Q: What does HSE06 give for NaInS2 (space group P3m1)?
A: The calculated Eg^dir is 2.910 eV.

Task: estimate the r2SCAN result for V4Mo2N3 (space group C2).
Answer: lowest zone-center optical phonon frequency (negative if imaginary) 147.5 cm⁻¹

Task: estimate the MACE-MPA-0 (machine-learned potential) result for Ca2Al3 (space group Immm) (remark: without LO-TO splitting).
Answer: highest optical phonon frequency at Γ 291 cm⁻¹

Q: What does MACE-MPA-0 (machine-learned potential) give for Co4NiAu (space group P4/mmm)?
A: The lowest zone-center optical phonon frequency (negative if imaginary) is 66.56 cm⁻¹.

Q: What does PBEsol give for NaGaSi (space group P4/nmm)?
A: The mean atomic volume is 20.5 A^3/atom.

Task: estimate the PBEsol result for TiV3C4 (space group Pm-3m).
Answer: heat of formation -0.62 eV atom⁻¹

Q: What does PBEsol give for Mg4SSeTe2 (space group P3m1)?
A: The harmonic average of the effective mass of holes over crystal directions is 0.495 m_0, the Hill shear modulus is 12.94 GPa, the isotropic Young's modulus in the Voigt–Reuss–Hill (VRH) scheme is 35.20 GPa, the elastic stiffness constant C11 is 61.29 GPa and the elastic stiffness constant C12 is 34.37 GPa.

Q: What does HSE06 give for Rb2SrCd2S4 (space group C2/m) (-2% biaxial strain in the (001) plane)?
A: The calculated band gap Eg is 2.87 eV.

Q: What does HSE06 give for SrAu2AlSn (space group Imm2)?
A: The average DOS within approximately ±0.2 eV of the Fermi level is 0.416 states/eV per atom.

Q: What does LDA (VWN) give for Ti4InC2S (space group P-6m2)?
A: The average DOS within approximately ±0.2 eV of the Fermi level is 0.292 states/eV per atom.

Task: estimate the HSE12s result for Au2AgIn2Sn (space group P-4m2) ((001)-plane biaxial strain: -1.5%).
Answer: average DOS within approximately ±0.2 eV of the Fermi level 0.280 states/eV per atom and average in-plane stress (σxx + σyy)/2 (tensile > 0) -1.026 GPa

Q: What does PBEsol give for lutetium orthoaluminate (LuAlO3) (space group P21/m)?
A: The mean atomic volume is 12.9 A^3/atom.

Task: estimate the PBEsol result for InCdSb (space group P63mc).
Answer: B0 47 GPa

Task: estimate the PBEsol+SOC result for BaAl3Si (space group I4mm) (on the lattice of BaGa3Si).
Answer: average DOS within approximately ±0.2 eV of the Fermi level 0.285 states/eV per atom

Q: What does r2SCAN give for SrPtAs2O8 (space group C2/m)?
A: The mean atomic volume is 13.7 A^3/atom.

Q: What does MS2 give for FrRb2Ag3Bi2 (space group R-3m)?
A: The harmonic average of the effective mass of holes over crystal directions is 0.518 m_0.